Calculated properties

Calculations on TiTaCo₃Ag (R3m, #160) with HISS yield an electronic density of states near the Fermi level (within about 0.2 eV) of 0.364 states/eV per atom, a spin polarisation near the Fermi level of 36.93 % and a largest local spin magnetic moment μ_spin of 2.019 Bohr magnetons.

With r2SCAN-L, we obtain for NiZn₇ (Fm3̄m, #225) (-2.4% (111) biaxial strain) an electronic density of states near the Fermi level (within about 0.2 eV) of 0.273 states/eV per atom.

Calculations on NbMoPt₆ (P4/mmm, #123) (-1.5% (001) biaxial strain, out-of-plane dimension fixed) with r²SCAN yield an electronic density of states near the Fermi level (within about 0.2 eV) of 0.684 states/eV per atom, a spin polarisation near the Fermi level of 68.93 % and a largest local spin magnetic moment μ_spin of 1.829 Bohr magnetons.

Calculations on MoInOF₂ (P4/mmm, #123) with PBEsol yield an electronic density of states near the Fermi level (within about 0.2 eV) of 0.562 states/eV per atom.